## Sn2As2Se5 (P-3m1, trigonal), P-3m1 ordering, 0% unlike pairs
rev-vdW-DF2 results
heat of formation: -0.22 eV/atom

## SnLa2SrO6 (R3, rhombohedral), R3 ordering, 40% unlike pairs
HSE06 hybrid DFT results
remark: doubtful: a label or description may not fit the structure that was computed
total energy with respect to the R3 configuration with 71% unlike-atom pairs: 12.13 meV atom⁻¹

## Rh8Ge (I4/mmm, tetragonal), +1.5% biaxial strain parallel to (110)
GGA-PBEsol results
mean atomic volume: 13.7 A^3/atom

## Al2PdFe2B2 (Cmmm, orthorhombic), -2.4% biaxial strain parallel to (001)
HISS results
calculated band gap: 0.00 eV

## PdBaCl6 (R-3m, rhombohedral)
PET-OMat-S+D3(BJ) (machine-learned potential) results
lowest zone-center optical phonon frequency (negative if imaginary): -53.64 cm⁻¹

## LiNbO3 (P4mm)
DD-RSH-CAM results
calculated minimum direct band gap: 5.431 eV
expt.: LiNbO3 (R3c): smallest direct gap 3.8 eV (single crystal, optical absorption)

## chlorogermane (GeH3Cl) (Cmc21, orthorhombic), at a pressure of 2 GPa
HSE06+D3 results
electron effective mass m*: 0.51 m₀

## Mn2NiPdAl4 (Pmmm), +4.5% biaxial strain in the (001) plane
GGA-PBEsol results
lattice parameter a: 2.944 Å
b: 6.692 Å
c: 10.95 Å
D_calc: 5.896 g/cm³
nearest-neighbor distance averaged over all atoms: 2.583 Å
distance from manganese to the closest atom in its first coordination shell: 2.599 Å

## In6N3PAs2 (P3m1, trigonal), P3m1 ordering, 0% unlike pairs
PET-MAD-S 1.6 (machine-learned potential) results
total energy with respect to the P3m1 configuration with 33% unlike-atom pairs: -23.70 meV atom⁻¹

## Zn7Hf (Fm-3m, cubic)
GGA-PBEsol results
Poisson's ratio (Voigt–Reuss–Hill average): 0.362
longitudinal acoustic velocity (polycrystalline average): 3.922 km/s
isotropic aggregate V_S: 1.825 km/s
θ_D from the mean sound velocity: 245.9 K

## Ni6MnZr (P4/mmm, tetragonal)
r2SCAN meta-GGA results
elastic stiffness constant C13: 139.0 GPa
elastic stiffness constant C33: 264.7 GPa
elastic stiffness constant C44: 115.3 GPa
largest atomic spin magnetic moment: 3.788 Bohr magnetons
Poisson's ratio (Voigt–Reuss–Hill average): 0.290
longitudinal acoustic velocity (polycrystalline average): 5.884 km/s

## Lu2AsTe (P63/mmc), on the lattice of Sc2AsTe
rev-vdW-DF2 results
calculated band gap: 0.00 eV

## W4Ta3 (I4/mmm, tetragonal)
PET-OMat-S (machine-learned potential) results
mean atomic volume: 16.9 A^3/atom

## niobium diarsenide (NbAs2) (C2/m, monoclinic), initial structure: C2
r2SCAN meta-GGA results
bulk modulus B_0: 135 GPa

## Ti2In3 (P4/m)
GGA-PBEsol results
mean atomic volume: 19.2 A^3/atom

## niobium trialuminide (NbAl3) (Pm-3m, cubic)
r2SCAN meta-GGA results
mean atomic volume: 15.6 A^3/atom

## Sn5SSe3Te (I4mm, tetragonal)
GGA-PBEsol results
mean atomic volume: 27.0 A^3/atom

## C12H8AgN5O3 (C2, monoclinic), at a pressure of 1.5 GPa
r2SCAN+rVV10 results
hole effective mass m_h* harmonically averaged over directions: 3.835 m₀

## Si4GeSn3 (P3m1, trigonal)
GGA-PBEsol results
mean density of states in a window of roughly ±0.2 eV centred on E_F: 0.031 states/eV per atom

## ZnSnO3 (R32)
GGA-PBEsol results
heat of formation: -1.58 eV/atom

## Ta6VCrMn8 (I4/mmm)
GGA-PBEsol results
remark: without LO-TO splitting
highest-frequency Γ mode without LO–TO splitting: 320 cm⁻¹

## C4H9Cl2F3O3PSeSb (P21/c, monoclinic)
HSE06+D3(BJ) results
mean atomic volume: 14.2 A^3/atom

## half-Heusler PtTiGe (F-43m, cubic), [001], [110] shear strain component = +3.6%
HSE06 hybrid DFT results
calculated band gap: 1.51 eV

## ZnHg2Cd2Se5 (I-4m2, tetragonal), +2% strain applied along the [001] axis
HSE06 hybrid DFT results
calculated band gap: 0.74 eV